First-principles data

r2SCAN+rVV10 predicts that SiH3(NiPr2) on the aminated (001) surface of monoclinic HfO2, carrying 3.8 bridging NH2 and 3.8 bridging OH groups per nm² (0.95 intact molecules per nm²) (remark: the surface is metastable, as it has a lower form) has a deformation energy of the surface of 0.03 eV, a deformation energy of the adsorbate of 0.02 eV, an interaction energy of the deformed adsorbate and surface of -0.77 eV and a nonlocal dispersion term of the adsorption energy of -0.48 eV.